crystal & functional & remark & result \\
\hline
rhenium diboride contact on aluminum arsenide (001) & r2SCAN with HSE06 band edges & this method failed its lab check & electron barrier height 1.11 eV; hole barrier height 0.88 eV \\
Ta2Si on α-Ga2O3(0001) & r2SCAN with HSE06 band edges & this method failed its lab check & electron barrier height 0.34 eV; hole barrier height 4.28 eV \\
monolayer arsenene on NiAl(110) & r2SCAN+rVV10 with HSE06 band edges & the sheet didn't stay whole; this method failed a lab check: a barrier's change between two contacts, against spectra & electron barrier height 0.682 eV; hole barrier height 1.423 eV \\
tetragonal yttrium disilicide (001)/iron(II) fluoride (001) & r2SCAN+rVV10 with HSE06 band edges & this method failed a lab check: a barrier's change between two metals on one substrate & electron barrier height 2.08 eV; hole barrier height 1.63 eV \\
thallium contact on CdZnTe₂(001) & r2SCAN with HSE06 band edges & this method failed a lab check: a barrier's change between two contacts on one III–V crystal; this method failed a lab check: a barrier's change between two nitrides or other such compounds on Si or Ge & electron barrier height 0.78 eV; hole barrier height 0.70 eV \\
calcium contact on InGaAs₂(001) & r2SCAN with HSE06 band edges & this method failed a lab check: a barrier's change between two contacts on one III–V crystal; this method failed a lab check: a barrier's change between two nitrides or other such compounds on Si or Ge & electron barrier height -0.42 eV; hole barrier height 0.94 eV \\
amorphous Ga2Ge2O7 on monolayer WSe2 & r2SCAN with hybrid band edges & a learned potential made the glass; this method failed its lab check & ΔE_c (barrier for electrons) -0.627 eV; ΔE_v (barrier for holes) 4.566 eV \\
triiron silicide (110)/AgIn₅Se₈(001) & r2SCAN+rVV10 with HSE06 band edges & this method failed a lab check: a barrier's change between two metals on one substrate & electron barrier height 0.50 eV; hole barrier height 0.68 eV \\
CuPd(110)–scandium nitride (001) (rock salt type) interface & r2SCAN+rVV10 with HSE06 band edges & - & electron barrier height 0.03 eV \\
K(110) on SrMoO4(112) (scheelite structure) & r2SCAN+rVV10 with HSE06 band edges & - & electron barrier height 0.43 eV \\
YPt3 on InP(001) & r2SCAN with HSE06 band edges & this method failed its lab check & electron barrier height 0.29 eV; hole barrier height 1.04 eV \\
cobalt distannide (110)/molybdenum trioxide (100) & r2SCAN+rVV10 with HSE06 band edges & this method failed a lab check: a barrier's change between two metals on one substrate & electron barrier height 0.26 eV; hole barrier height 2.94 eV \\
amorphous Zr0.8Ba0.2O1.1N0.47 on GaN & r2SCAN with hybrid band edges & a learned potential made the glass; this method failed a lab check: barrier for electrons & ΔE_c (barrier for electrons) 1.096 eV \\
PtIn₂ contact on 6H-SiC(0001̄) & r2SCAN with HSE06 band edges & this method failed its lab check & electron barrier height 1.12 eV; hole barrier height 1.79 eV \\
MoIr contact on 3C-SiC(110) & r2SCAN with HSE06 band edges & this method failed its lab check & electron barrier height 0.64 eV; hole barrier height 1.58 eV \\
platinum monogermanide (001)/magnesium stannide (110) & r2SCAN+rVV10 with HSE06 band edges & this method failed a lab check: a barrier's change between two metals on one substrate & electron barrier height 0.03 eV; hole barrier height 0.01 eV \\